First-principles data

- amorphous Ta2O5 with 4.7 OH/nm², reaction [C6H5N]H* + Ru(EtCp)2 → [C6H5N]Ru(EtCp)* + EtCpH (Ru(EtCp)2 = bis(ethylcyclopentadienyl)ruthenium) at a full inhibitor layer of aniline (bound by aniline + OH* → C6H6N* + H2O; 3.9 per nm²), less one molecule per cell,, 1.27 nm² cell: optB88-vdW//r²SCAN+rVV10 (remark: not checked against measurements; crowded by its periodic images; one patch of a glass that a learned potential made; the slab has a lower form) activation barrier (from the adsorbed state) 2.64 eV
- β-Si3N4(0001) with 6.0 NH2 and 6.0 NH per nm², etch step (*N)2(*NH)SiF + H2O(g) → (*N)2SiF(OH)···*NH2 (H2O adding across the Si-N back bond (to *NH); biaxially strained by +4%), 1.62 nm² cell: RPBE//r²SCAN+rVV10 (remark: r2SCAN+rVV10 missed its lab check on barriers) activation barrier (from the adsorbed state) 1.89 eV, transition-state energy (relative to the separated reactants) 1.74 eV, reverse barrier 0.66 eV
- bare Si(100), with buckled dimers (p(2×2)), reaction Ti(NMe2)4 → Ti(NMe2)3* + NMe2* (dissociative adsorption), 1.18 nm² cell: r²SCAN+rVV10 (remark: this method missed its lab check on barriers; a lower path may exist; crowded by its periodic images) activation barrier (from the adsorbed state) 0.20 eV, transition-state energy (relative to the separated reactants) -3.29 eV, reverse barrier 0.54 eV
- α-cristobalite SiO2(101) terminated by 4.9 non-geminal single silanol groups per nm², reaction O-H* + Ta(NMe2)5 → O-Ta(NMe2)4* + HNMe2 (first ligand exchange), 1.63 nm² cell: rev-vdW-DF2//r²SCAN+rVV10 (remark: r2SCAN+rVV10 missed its lab check on barriers; a lower path may exist; the saddle may be that of another motion) activation barrier (from an intermediate) 0.26 eV, transition-state energy (relative to the separated reactants) -0.73 eV, reverse barrier (from the adsorbed products) 0.90 eV, overall barrier (largest rise from any state to a later one, desorption included) 0.62 eV
- pseudomorphic Si0.5Ge0.5(001)-2×1 on the Si lattice (−2.0% strain), with co-adsorbed H on sites surrounding the reaction site, reaction Cl* + H* → HCl(g) (recombinative desorption) at the two atoms of one dimer (Ge-Cl and Ge-H), 2.36 nm² cell: RPBE//r²SCAN+rVV10 (remark: r2SCAN+rVV10 missed its lab check on barriers; one random arrangement of the alloy) activation barrier 1.55 eV, reverse barrier (from the adsorbed products) 0.09 eV, overall barrier (largest rise from any state to a later one, desorption included) 1.55 eV
- clean NiO(100), etch step *Ni + *OH + HBr(g) → *Ni-Br + H2O(g) (HBr turning OH into H2O; once the site has reacted with 1 HBr), 1.38 nm² cell: HSE06-D3(BJ)//r²SCAN+rVV10 (remark: not checked against measurements; a barrierless path may exist; no Hubbard U) activation barrier (from the adsorbed state) 0.81 eV, transition-state energy (relative to the separated reactants) 0.10 eV, reverse barrier (from the adsorbed products) 0.17 eV
- amorphous HfO2 (6.7 OH per nm²) with Ru(EtCp)2 chemisorbed at a surface O-H site as O-Ru(EtCp)* after loss of one ethylcyclopentadiene molecule, reaction Ru(EtCp)* + H2 → RuH(EtCp)* + H* (with that H on an atom that held the fragment), 1.19 nm² cell: HSE06-D3(BJ)//r²SCAN+rVV10 (remark: not checked against measurements; one patch of a glass that a learned potential made; the adsorbed molecule has a nearly broken bond; the reference surface relaxed to a lower form) activation barrier (from the adsorbed state) 0.70 eV
- bare TiSi2(001) in the C54 phase, reaction C3H9Si* + H2O → C3H10Si + OH* at a full inhibitor layer of (dimethylamino)trimethylsilane (bound by SiMe3(NMe2) → SiC3H9* + C2H6N*; 1.3 per nm²), 1.57 nm² cell: RPBE//r²SCAN+rVV10 (remark: r2SCAN+rVV10 missed its lab check on layers' densities and losses; the slab has a lower form) activation barrier (from the adsorbed state) 0.46 eV, transition-state energy (relative to the separated reactants) 0.38 eV, reaction energy (from the separated reactants to the adsorbed products) -1.14 eV, reaction energy (from the separated reactants to the separated products) -1.32 eV, desorption energy of the gaseous product -0.18 eV
- bare Cu(111) surface, reaction MoOCl4 → MoOCl3* + Cl*, 0.88 nm² cell: RPBE//r²SCAN+rVV10 (remark: r2SCAN+rVV10 missed its lab check on barriers) activation barrier (from the adsorbed state) 0.35 eV, transition-state energy (relative to the separated reactants) 0.00 eV